DFT results

[r²SCAN+rVV10 shifted to the HSE06 gap] C6H16Cl2N2 in P2_1/c: onset of direct absorption at 1 per μm = 7.26 eV, theoretical onset above band gap = 0.24 eV, onset of direct absorption at 10 per μm = 7.45 eV, direct absorption at 589 nm = 0.00 per μm, efficiency of an ideal solar cell 0.5 μm thick by direct absorption = 0.0 %
[r2SCAN] R-Nb2O5: gap slope with pressure = -16.9 meV/GPa, theoretical gap slope with log volume = 2.62 eV, theoretical least direct gap slope with log volume = -1.11 eV, hydrostatic bulk modulus = 155 GPa
[r2SCAN] AuPt5Mg6 in Cmmm: elastic constant (C44) = 80.6 GPa, elastic constant (C55) = 80.7 GPa, elastic constant (C66) = 73.9 GPa
[r2SCAN] Ir3RuTh2Si4 in P-4m2: resistivity times mean free path along worst axis = 93.0 ×10⁻¹⁶ Ω m²
[r²SCAN+U] TiMnMg30O32 in P4/mmm: shear modulus = 119 GPa, Young's modulus = 289 GPa, Poisson ratio = 0.21, density = 3.70 g/cm³, hydrostatic bulk modulus = 166 GPa, universal anisotropy index = 0.36
[r²SCAN+rVV10] Bi4GaIn6 in P-6m2: mean Bader basin volume (In) = 26.7 Å³, mean Bader basin volume (Ga) = 22.7 Å³, mean Bader basin volume (Bi) = 33.8 Å³
[r2SCAN] Al4AgPtY2 in Amm2: reflectance (450 nm) = 53 %, reflectance (550 nm) = 55 %, reflectance (633 nm) = 56 %, reflectance (650 nm) = 56 %
[r2SCAN] RhRuTi2 in P4/mmm: nearest neighbours (Ti–Ru) = 2.65 Å, nearest neighbours (Ti–Rh) = 2.67 Å